HISS run on interstitial H in amorphous Al-Sn-Zn oxide (Al:Sn:Zn = 1:2:4) (remark: a learned potential made the glass; not checked against measurements; a larger cell would probably lower r2SCAN's barrier at some sites) finished: inter-site standard deviation of the lowest single-step barrier, metal-bound H to hydroxyl, charge -1 = 0.44 eV